First-principles data

* Ti2SiGe (Pmmm), +0.75% biaxial strain in the (001) plane: PBE calculated band-gap energy 0.00 eV
* MgSn5O6 (P4mm), +1.6% biaxial strain in the (001) plane: SevenNet-0+D3(BJ) (machine-learned potential) atomic volume 17.9 Å3/atom
* monoclinic Ru₂CoPdSi₈ (#10): PET-OMat-S (machine-learned potential) (remark: without LO-TO splitting) highest optical phonon frequency at Γ 374 1/cm
* monoclinic Nb₂S₅ (#10): PBE theoretical density 3.247 g/cm3, ⟨dNN⟩ 2.343 Å, unit-cell parameter a 5.014 Å, unit cell dimension b 4.731 Å, lattice parameter c 7.798 Å, conventional unit cell angle β 106.9 degrees